DFT results

Th2GeAs [P4/mmm] by r²SCAN => resistivity at 300 K of a square wire 8 nm wide in r2SCAN 32.3 μΩ cm
orthorhombic TiCu2P [#63] by r²SCAN => resistivity at 300 K of a square wire 8 nm wide in r2SCAN 42.2 μΩ cm
tetragonal ordered Zr1.5Ti0.5Sb [#115] by r²SCAN => resistivity at 300 K of a square wire 8 nm wide in r2SCAN 44.0 μΩ cm
cubic ordered Ba0.5Sr0.5Pd2 [#216] by r²SCAN => resistivity at 300 K of a square wire 8 nm wide in r2SCAN 75.8 μΩ cm
MnP-type RhSb by r²SCAN => resistivity at 300 K of a square wire 8 nm wide in r2SCAN 46.0 μΩ cm
PdGa [P213] by r²SCAN => resistivity at 300 K of a square wire 8 nm wide in r2SCAN 37.1 μΩ cm
cubic TiWRe2 [#225] by r²SCAN => resistivity at 300 K of a square wire 8 nm wide in r2SCAN 32.8 μΩ cm
orthorhombic Ca2Pd2Cu [#71] by r²SCAN => resistivity at 300 K of a square wire 8 nm wide in r2SCAN 20.0 μΩ cm
orthorhombic LiYCu2Ga2 [#65] by r²SCAN => resistivity at 300 K of a square wire 8 nm wide in r2SCAN 25.3 μΩ cm
tetragonal MgAgGe [#129] by r²SCAN => resistivity at 300 K of a square wire 8 nm wide in r2SCAN 26.7 μΩ cm
GaTh3Se3 [Pm-3m] by r²SCAN => resistivity at 300 K of a square wire 8 nm wide in r2SCAN 77.7 μΩ cm
orthorhombic ScTiAlB2 [#38] by r²SCAN => resistivity at 300 K of a square wire 8 nm wide in r2SCAN 30.9 μΩ cm
fluorite-type LaH2 by r²SCAN => resistivity at 300 K of a square wire 8 nm wide in r2SCAN 37.2 μΩ cm
ThTc2Si2 [I4/mmm] by r²SCAN => resistivity at 300 K of a square wire 8 nm wide in r2SCAN 41.9 μΩ cm
cubic MoTc2Ge [#225] by r²SCAN => resistivity at 300 K of a square wire 8 nm wide in r2SCAN 60.3 μΩ cm
cubic La3AlCl3 [#221] by r²SCAN => resistivity at 300 K of a square wire 8 nm wide in r2SCAN 87.3 μΩ cm
tetragonal VW [#129] by r²SCAN => resistivity at 300 K of a square wire 8 nm wide in r2SCAN 18.2 μΩ cm
CaMoB4 [P6/mmm] by r²SCAN => resistivity at 300 K of a square wire 8 nm wide in r2SCAN 21.7 μΩ cm
Li2PdAu [I4/mmm] by r²SCAN => resistivity at 300 K of a square wire 8 nm wide in r2SCAN 13.9 μΩ cm
cubic LuAg2In [#225] by r²SCAN => resistivity at 300 K of a square wire 8 nm wide in r2SCAN 32.5 μΩ cm
tetragonal ZrSnTe [#129] by r²SCAN => resistivity at 300 K of a square wire 8 nm wide in r2SCAN 82.5 μΩ cm
CrB-type NbB by r²SCAN => resistivity at 300 K of a square wire 8 nm wide in r2SCAN 24.0 μΩ cm
tetragonal Ca2PdH4 [#139] by r²SCAN => resistivity at 300 K of a square wire 8 nm wide in r2SCAN 23.0 μΩ cm
orthorhombic Ca4Cu3IrN4 [#65] by r²SCAN => resistivity at 300 K of a square wire 8 nm wide in r2SCAN 3.7 μΩ cm
tetragonal LiNiH2 [#123] by r²SCAN => resistivity at 300 K of a square wire 8 nm wide in r2SCAN 8.6 μΩ cm
LaRu2As2 [I4/mmm] by r²SCAN => resistivity at 300 K of a square wire 8 nm wide in r2SCAN 48.3 μΩ cm
cubic Y3SnB [#221] by r²SCAN => resistivity at 300 K of a square wire 8 nm wide in r2SCAN 145.1 μΩ cm
cubic NiBeSi [#216] by r²SCAN => resistivity at 300 K of a square wire 8 nm wide in r2SCAN 23.2 μΩ cm
tetragonal LaRu2GeSi [#107] by r²SCAN => resistivity at 300 K of a square wire 8 nm wide in r2SCAN 21.3 μΩ cm
cubic Li2PdSi [#216] by r²SCAN => resistivity at 300 K of a square wire 8 nm wide in r2SCAN 19.0 μΩ cm
tetragonal BaMg2Ag4Ge2 [#123] by r²SCAN => resistivity at 300 K of a square wire 8 nm wide in r2SCAN 29.7 μΩ cm
rhombohedral ScBH [#166] by r²SCAN => resistivity at 300 K of a square wire 8 nm wide in r2SCAN 32.9 μΩ cm